Calculated properties

LAK ΔSCF on r²SCAN geometries predicts that an O atom (of a hydroxyl; neighbours Zn at 2.05 Å (which has 4 O), In at 2.21 Å (5 O), In at 2.26 Å (4 O); H at 0.975 Å; 0.97 Å from the defect) at interstitial H (charge -1; as a hydroxyl; nearest metals Zn at 2.5 Å, Zn at 2.6 Å, Zn at 2.6 Å, In at 2.7 Å and In at 2.8 Å) in amorphous indium zinc oxide with an atomic In:Zn ratio of 2:1 (remark: a learned potential made the glass; it may ionize in a larger cell; metals trap two of the electrons, and in HSE06 such forms are almost never as stable as charge +1; without the cell's charged background, about 0.2 eV higher per unit of positive charge) has a ΔEB(O 1s) with respect to the pristine-film O average of 1.82 eV.

r²SCAN ΔSCF predicts that a Ga atom (neighbours O at 1.86, 1.92 and 2.05 Å; H at 1.71 Å; nearest metal Ga at 2.58 Å; 1.43 Å from the defect) at an O vacancy holding one H (charge -1; as H on metal; the missing O was bonded to 2 Ga and 1 Zn; nearest metals Ga at 1.4 Å, Ga at 1.6 Å, Zn at 1.7 Å, Zn at 3.2 Å and Zn at 3.3 Å) in amorphous Ga-Zn oxide (Ga:Zn = 1:5) (remark: not checked against measurements; a learned potential made the glass; it may ionize in a larger cell; metals trap two of the electrons, and in HSE06 such forms are almost never as stable as charge +1; without the cell's charged background, about 0.2 eV higher per unit of positive charge) has a ΔEB(Ga 2p) with respect to the pristine-film Ga average of -0.36 eV.